DFT results

According to PBEsol, Cu substituting for Ni (next to 12 Ni) in CoNi7 (space group Fm-3m) (1 in 28) has a density of states within about 0.4 eV of the Fermi energy of 1.366 states/eV per atom, a near-EF spin polarization of -71.84 %, a total magnetization of the cell of 24.2 μ_B and a largest on-site spin moment of 1.787 μ_B. According to r2SCAN+D3(BJ), Ta3NbPt12 (space group Fmm2) has a density of states within about 0.4 eV of the Fermi energy of 0.513 states/eV per atom. According to r2SCAN+SOC, In1 Mo1 Nb14 (space group P4/mmm) has a density of states within about 0.4 eV of the Fermi energy of 1.039 states/eV per atom. At the HLE17 level, Cu1 In1 Zr1 (space group F4̄3m) shows a density of states within about 0.4 eV of the Fermi energy of 0.304 states/eV per atom. According to PBEsol, neutral Ag_Ni in Ag1 Ni4 Zr1 (space group F4̄3m) (24-atom supercell) has a density of states within about 0.4 eV of the Fermi energy of 0.691 states/eV per atom. At the r2SCAN-L level, ordered Hf₀.₁₂₅Zr₁.₈₇₅S (space group P3m1) shows a density of states within about 0.4 eV of the Fermi energy of 0.517 states/eV per atom. According to HSE06, Ge_Si (next to 2 Ni) in Hf1 Ni1 Pt2 Si4 (space group Pm) (1/16 substitution) has a density of states within about 0.4 eV of the Fermi energy of 0.254 states/eV per atom. According to LDA, TaMo3Se7Cl (space group Cm) (far pair) has a density of states within about 0.4 eV of the Fermi energy of 0.316 states/eV per atom.